Calculated properties

According to r²SCAN, GaGe₂NiSr (I4mm) (at the lattice parameters of SrNiSnGe₂) has an average distance from each atom to its closest neighbor of 2.634 Å and a mean bond length between the Ga site and its 5 nearest neighbours of 2.746 Å.
At the CAM-B3LYP level, FLaS (R3̄m) shows a calculated min. direct gap of 7.059 eV. In the lab, FLaS (tetragonal, PbFCl type, P4/nmm) shows an optical gap of 3.0 eV (diffuse reflectance).
At the GGA-PBEsol level, Au₂In₅Sr (C2/m) shows a Debye temperature from elastic constants of 181.2 K.
According to OFR2, Mo₃Rh (Pm3̄n) has a density of electronic states g(E) within roughly 0.2 eV on either side of the Fermi level of 1.307 states/eV per atom.
At the r²SCAN level, rock salt NY (Fm3̄m) (remark: without LO-TO splitting) shows a top zone-centre optical mode of 200 cm-1.
According to GFN1-xTB (tight binding), Sn3Ge5 (Cm) (+3% biaxial strain in the (001) plane) has a lowest optical-branch frequency at the BZ center (negative for an imaginary mode) of 39.09 cm-1.
At the HSE level, RhW (Pmma) (+2.4% (010) biaxial strain) (remark: without LO-TO splitting) shows a top zone-centre optical mode of 194 cm-1.
At the PBEsol+SOC level, CaRhAs (P-6m2) shows a calculated E_gap of 0.00 eV.
At the HSE level, YMn2Sn2 (I4/mmm) (on the lattice of YMn2Ge2) shows a density of electronic states g(E) within roughly 0.2 eV on either side of the Fermi level of 0.242 states/eV per atom, a spin polarization near E_F of -31.08 % and a maximum site-projected spin moment of 4.026 Bohr magnetons.
According to SG4, rock salt CHf (+3% (111) biaxial strain, out-of-plane dimension fixed) has a lowest optical-branch frequency at the BZ center (negative for an imaginary mode) of 388.6 cm-1.
According to r²SCAN, CdGa₂O₆Si (R3) has a maximum phonon frequency at Γ (simulation cell) of 755.3 cm-1.
At the DD-r²SCANH level, BrCl₃Sr₄Te₂ (Cm) shows a calculated min. direct gap of 4.870 eV.